Calculated properties

crystal  theory  remark  computed bandgap [eV]  experimental value
wurtzite HgTe  B3LYP  doubtful: the k-mesh, or the interpolation on it, may be too coarse  0.49  HgTe (zincblende, F-43m): band gap = 0.0 eV (298 K, zero-gap, direct)